DFT results

formula & space group & system & method & remark & surface energy [J/m²] \\
\hline
PdAl intermetallic & P2₁3 & (110) slab, 13.7 Å thin film & r²SCAN & - & 1.85 \\
PtPdSi₂ (platinum palladium silicide) & Pmc2₁ & (010) slab, 18.0 Å thin film & PBEsol & - & 2.24 \\
Sc3Sb2S & P-3m1 & (11-20) surface, 5.9 Å film & PBEsol & - & 1.11 \\
scheelite-type RbO₄I & - & (001) slab, 9.7 Å thin film & SCAN & doubtful: it includes the strain energy of another functional's geometry & 0.19 \\
LiLuTe₂ (lithium lutetium telluride) & R3̄m & (112̄0) slab, 10.5 Å thin film & PBEsol & - & 0.69 \\
double perovskite Ba₂YMoO₆ & - & (110) slab, 5.9 Å thin film & PBEsol & - & 1.22 \\
MgLa₂VO₆ (magnesium lanthanum vanadium oxide) & R3̄ & (112̄0) slab, 8.3 Å thin film & PET-OMat-S (machine-learned potential) & - & 0.92 \\
Nb₂W₃Mo₄ intermetallic & P3̄m1 & (112̄0) slab, 6.7 Å thin film & HSE06 & doubtful: it includes the strain energy of another functional's geometry & 3.44 \\
TaRh₃ intermetallic & P6₃/mmc & (0001) slab, 6.6 Å thin film & PET-MAD-S 1.6 (machine-learned potential) & - & 2.64 \\
Fe₂Pt₃ intermetallic & Fdd2 & (010) slab, 9.7 Å thin film & SevenNet-l3i5 (machine-learned potential) & doubtful: the cells may differ in a second way, such as a distortion that only some of them made, so their differences needn't come from the stated change & 1.99 \\
CoPtCu₂ intermetallic & I4̄m2 & (100) slab, 5.5 Å thin film & MACE-MPA-0 (machine-learned potential) & - & 1.61 \\
Bi₄S₅Se & C2/m & (010) slab, 8.1 Å thin film & SCAN & doubtful: it includes the strain energy of another functional's geometry & 0.27 \\